{"formula": "diamond-cubic Ge", "sg": "Fd-3m", "case": "Ga on Ge's site next to a vacancy of Ge, in its lowest form at each charge", "xc": "DFT-HSE06", "remark": "the spin is unsure; a charge isn't stable at this strain", "charge transition level ε(0/-1) relative to the VBM at -2% biaxial strain in the (001) plane, most favorable defect orientation [eV]": 0.146}